1. a-SiO₂ (4.1 OH/nm²), 1-hexyne adsorbed, surface cell area 1.45 nm², p = 10 Pa: transition-state theory on optB88-vdW//r2SCAN+rVV10 (remark: not checked against measurements; one patch of a glass that a learned potential made; the slab has a lower form) log10 θ_mol,eq (fractional, non-reactive) at 250 °C -2.9
2. clean Ru(0001), tetrakis(ethylmethylamido)hafnium adsorbed on a full inhibitor layer of butylphosphonic acid (bound by BuPO3H2 → PC4H10O3* + ½ H2; 5.7 per nm²), surface cell area 1.57 nm², p = 10 Pa: transition-state theory on optB88-vdW//r2SCAN+rVV10 (remark: not checked against measurements; the reference layer relaxed to a lower form; with estimated vibrations) log10 θ_mol,eq (fractional, non-reactive) at 250 °C -7.5
3. clean W(110), tricarbonyl(trimethylenemethane)ruthenium adsorbed on a full inhibitor layer of aniline (bound by aniline → C6H6N* + ½ H2; 2.0 per nm²), surface cell area 1.48 nm², p = 10 Pa: transition-state theory on rev-vdW-DF2//r2SCAN+rVV10 (remark: not checked against measurements; the adsorbed molecule has taken so much charge that it has all but reacted; with estimated vibrations) log10 θ_mol,eq (fractional, non-reactive) at 250 °C 0.0